First-principles data

monoclinic Cu₂NiTiO₄ (space group P2/m) (gap: HSE06, wavelength: 589, thickness: 500) was studied in r2SCAN+U with independent particles and HSE06's gap, where its polarization anisotropy of the absorption onset equals 0.34 eV, its optical absorption coefficient α at 589 nm equals 0.00 per μm, its theoretical maximum solar cell efficiency for a film 500 nm thick equals 16.0 % and its high-frequency dielectric constant ε∞ in the independent-particle approximation equals 6.33.
Within r2SCAN with independent particles and r2SCANh's gap, monoclinic Zn₃Ti₄Mo₃O₂₀ (space group P2/c) (gap: own, wavelength: 589, thickness: 500) is found to have a polarization anisotropy of the absorption onset of 0.13 eV, an optical absorption coefficient α at 589 nm of 0.00 per μm, a theoretical maximum solar cell efficiency for a film 500 nm thick of 0.5 %, a high-frequency dielectric constant ε∞ in the independent-particle approximation of 5.83 and a constringence of 16.1.
orthorhombic TiSnO₄ (space group Pnc2) (gap: HSE06, wavelength: 589, thickness: 500) was studied in r2SCAN with independent particles and HSE06's gap, where its polarization anisotropy of the absorption onset equals 0.03 eV, its optical absorption coefficient α at 589 nm equals 0.00 per μm, its theoretical maximum solar cell efficiency for a film 500 nm thick equals 0.0 %, its high-frequency dielectric constant ε∞ in the independent-particle approximation equals 4.59 and its constringence equals 26.4.
Within r2SCAN+rVV10 with independent particles and HSE06's gap, tetragonal Zn₂SnS₂Cl₄ (space group P4̄m2) (gap: HSE06, wavelength: 299, thickness: 500) is found to have a polarization anisotropy of the absorption onset of 1.02 eV, an optical absorption coefficient α at 299 nm of 3.22 per μm, a theoretical maximum solar cell efficiency for a film 500 nm thick of 4.0 %, a high-frequency dielectric constant ε∞ in the independent-particle approximation of 3.97 and a constringence of 18.6.